First-principles data

Task: estimate the optB88-vdW//rev-vdW-DF2 result for the surface reaction SiH₂CH₃_ads → CH₃_ads + SiH₂_ads on tetragonal MoSi₂(112), Si termination (remark: the same calculation in rev-vdW-DF2 missed its lab check; only an estimate, as no saddle converged).
Answer: activation barrier from the adsorbed reactant 1.02 eV

Q: What does optB88-vdW//rev-vdW-DF2 give for the dissociation of adsorbed Si₂H₆ into adsorbed SiH₃SiH₂ and H on F-precovered Mo(110) (10.7 F atoms per nm²) (simulation cell of 1.12 nm² in the surface plane) (remark: the same calculation in rev-vdW-DF2 missed its lab check on clean surfaces' barriers; the layer rearranges into a higher form than its reference, and a lower one may exist; an adsorbed state may be short-lived; it may split as it lands; the layer has a lower arrangement that the search missed)?
A: The activation barrier from the adsorbed reactant is 0.10 eV.

Q: What does rev-vdW-DF2 give for the elementary step CH₃CHCH* → CH₂CHCH* + H* on the Si-terminated (011) surface of MnP-type RhSi (axes b < a < c) (remark: this method missed its lab check)?
A: The activation barrier from the adsorbed reactant is 0.94 eV.

Q: What does optB88-vdW//rev-vdW-DF2 give for TaCl₄(a) → TaCl₃(a) + Cl(a) on the Al-terminated (110) face of Al₃Ta (remark: the same calculation in rev-vdW-DF2 missed its lab check; the program warned about an electronic state)?
A: The activation barrier from the adsorbed reactant is 0.52 eV.

Q: What does RPBE//rev-vdW-DF2 give for the reaction CH3NH2* → CH3NH* + H* on Co/Si-terminated CoSi2(110)?
A: The activation barrier from the adsorbed reactant is 1.09 eV and the energy of the transition state relative to the gas-phase reactant is 0.44 eV.

Q: What does optB88-vdW//rev-vdW-DF2 give for the elementary step CH₂N(CH₂)CHC(CH₂)O* + * → CH₂NCHC(CH₂)O* + CH₂* on Cu(111) (remark: the same calculation in rev-vdW-DF2 missed its lab check)?
A: The activation barrier from the adsorbed reactant is 1.56 eV.

Task: estimate the optB88-vdW//rev-vdW-DF2 result for the reaction Rh(C2H5)(CO)2* → Rh(C2H4)(CO)2* + H* on Rh(111) (remark: the same calculation in rev-vdW-DF2 missed its lab check; further bonds break past the saddle).
Answer: activation barrier from the adsorbed reactant 0.37 eV

Task: estimate the r2SCAN+rVV10//rev-vdW-DF2 result for SiF₂_ads → SiF_ads + F_ads on silicon-terminated TiSi₂(111) with the C54 structure (remark: the same calculation in rev-vdW-DF2 missed its lab check; the surface itself rearranges).
Answer: activation barrier from the adsorbed reactant 1.01 eV and energy of the transition state relative to the gas-phase reactant -0.99 eV

Q: What does RPBE//rev-vdW-DF2 give for the reaction Pt(cyclo[C(CH2)CHCHCHCH])* → Pt* + cyclo[C(CH2)CHCHCHCH]* on Si-terminated PtSi(011) (axes b < a < c) (remark: the saddle has no imaginary mode on a rigid slab; the top lies below the separated reactants or products)?
A: The activation barrier from the adsorbed reactant is 0.32 eV.

Task: estimate the RPBE//rev-vdW-DF2 result for the reaction CNC(CH2)NC* → CH2CNC* + CN* on Ru(0001) precovered with 9.8 O per nm² (1.02 nm² cell) (remark: the top lies below the separated reactants or products).
Answer: activation barrier from the adsorbed reactant 1.16 eV, reverse activation barrier from the separately adsorbed products -0.67 eV and energy of the transition state less that on the clean surface, both relative to the gas 1.30 eV

Q: What does RPBE//rev-vdW-DF2 give for the decomposition of chemisorbed or physisorbed SiHI to surface-bound SiI and H on Co/Si-terminated CoSi(100) (remark: a bond is so stretched that an adsorbate may be little more than its pieces)?
A: The activation barrier from the adsorbed reactant is 0.08 eV.

Task: estimate the r2SCAN+rVV10//rev-vdW-DF2 result for the dissociation of CH₃CH₂CH* into CH₃CH₂C* and H* on the Si-terminated TiSi(210) surface (lattice parameters b < c < a) (remark: the same calculation in rev-vdW-DF2 missed its lab check).
Answer: activation barrier from the adsorbed reactant 1.00 eV

Q: What does RPBE//rev-vdW-DF2 give for the reaction CH2CHCH* → CHCHCH* + H* on Al/Ni-terminated NiAl(110)?
A: The activation barrier from the adsorbed reactant is 0.71 eV.

Task: estimate the optB88-vdW//rev-vdW-DF2 result for the elementary step CCCHCO* + * → CHCC* + CO* on Co(0001) (remark: the same calculation in rev-vdW-DF2 missed its lab check).
Answer: activation barrier from the adsorbed reactant 0.53 eV

Task: estimate the r2SCAN+rVV10//rev-vdW-DF2 result for scission of chemisorbed CH₃NH₂ into adsorbed CH₃NH and adsorbed H on CsCl-type RuSi(110) with Ru/Si termination (remark: the same calculation in rev-vdW-DF2 missed its lab check).
Answer: activation barrier from the adsorbed reactant 1.48 eV and energy of the transition state relative to the gas-phase reactant 0.20 eV

Q: What does r2SCAN+rVV10//rev-vdW-DF2 give for the reaction NbCp(CO)4* → Nb(cyclo[CCHCHCHCH])(CO)4* + H* on Si-terminated NbSi2(10-12) precovered with 15.6 Nb per nm² (simulation cell of 2.05 nm² in the surface plane) (remark: the same calculation in rev-vdW-DF2 missed its lab check on clean surfaces' barriers; the surface itself rearranges; it may split as it lands; the barrier may be too high, as the path starts above the reactants' lowest state)?
A: The activation barrier from the adsorbed reactant is 2.35 eV.

Q: What does optB88-vdW//rev-vdW-DF2 give for the reaction TiHNF* → TiNF* + H* on N/Ti-terminated TiN(100) (remark: the same calculation in rev-vdW-DF2 missed its lab check)?
A: The activation barrier from the adsorbed reactant is 1.71 eV.

Task: estimate the r2SCAN+rVV10//rev-vdW-DF2 result for the reaction Mo(C6H6)* → Mo* + C6H6* on Mo/N-terminated β-Mo2N(001) (remark: the same calculation in rev-vdW-DF2 missed its lab check; DFT didn't follow the whole path).
Answer: activation barrier from the adsorbed reactant 0.67 eV

Task: estimate the RPBE//rev-vdW-DF2 result for the elementary step CH₃CH(CH₃)NCH(O)CHNCH(CH₃)CH₃* + * → CH₃CH(CH₃)NCHCHO* + CH₃CH(CH₃)N* on Ni(111).
Answer: activation barrier from the adsorbed reactant 0.63 eV

Q: What does r2SCAN+rVV10//rev-vdW-DF2 give for the reaction NH2* → NH* + H* on Ir(211) precovered with 9.1 NH per nm² (1.09 nm² cell) (remark: the same calculation in rev-vdW-DF2 missed its lab check on clean surfaces' barriers; the layer rearranges into a higher form than its reference, and a lower one may exist)?
A: The activation barrier from the adsorbed reactant is 1.22 eV, the reverse activation barrier from the separately adsorbed products is 0.59 eV and the energy of the transition state less that on the clean surface, both relative to the gas is 0.94 eV.

Q: What does RPBE//rev-vdW-DF2 give for the reaction CH3C(CH2)NH* → CH3C(CH2)N* + H* on Si-terminated NiSi2(111)?
A: The activation barrier from the adsorbed reactant is 1.45 eV.

Q: What does optB88-vdW//rev-vdW-DF2 give for the reaction Ta(NH3)Br* → TaBr* + NH3* on N-terminated ε-TaN(10-11) (remark: the same calculation in rev-vdW-DF2 missed its lab check; the barrier may be too low, as DFT didn't follow the whole path; the saddle is mainly another motion than the bond's breaking)?
A: The activation barrier from the adsorbed reactant is 0.36 eV.

Task: estimate the RPBE//rev-vdW-DF2 result for the reaction CHCHO* → HCO* + CH* on W(110).
Answer: activation barrier from the adsorbed reactant 0.62 eV

Q: What does rev-vdW-DF2 give for SiBr₂Cl(a) → SiBr₂(a) + Cl(a) on the Si-terminated (110) face of Mo₅Si₃ (remark: this method missed its lab check; further bonds break past the saddle)?
A: The activation barrier from the adsorbed reactant is 0.20 eV.

Q: What does r2SCAN+rVV10//rev-vdW-DF2 give for Mo(N(CH₃)₂)3* → Mo(N(CH₃)₂)2* + N(CH₃)₂* on the Si-terminated Mo₃Si(110) surface (remark: the same calculation in rev-vdW-DF2 missed its lab check)?
A: The activation barrier from the adsorbed reactant is 0.33 eV.

Q: What does rev-vdW-DF2 give for dissociation of adsorbed AlBr₂I into adsorbed AlBrI and an adsorbed Br atom on Al-terminated γ-TiAl(110) (remark: this method missed its lab check)?
A: The activation barrier from the adsorbed reactant is 0.07 eV and the energy of the transition state relative to the gas-phase reactant is -2.12 eV.

Task: estimate the optB88-vdW//rev-vdW-DF2 result for scission of CH₃CC* into CH₂CC* and H* on the (100) face of the δ phase of Ni₂Si terminated by Ni (axes b < a < c) (remark: the same calculation in rev-vdW-DF2 missed its lab check).
Answer: activation barrier from the adsorbed reactant 1.00 eV

Q: What does r2SCAN+rVV10//rev-vdW-DF2 give for the breakup of surface-bound CH₂C into adsorbed CH₂ and a C adatom on the Si-terminated (011) face of IrSi (unit cell edges b < a < c) (remark: the same calculation in rev-vdW-DF2 missed its lab check; the barrier may be too low, as DFT didn't follow the whole path)?
A: The activation barrier from the adsorbed reactant is 2.02 eV.

Task: estimate the r2SCAN+rVV10//rev-vdW-DF2 result for the reaction AlH(acac)* → Al(acac)* + H* on Al/Co-terminated CoAl(110) (acac: acetylacetonate) (remark: the same calculation in rev-vdW-DF2 missed its lab check; the slab's lower magnetic state isn't used).
Answer: activation barrier from the adsorbed reactant 0.04 eV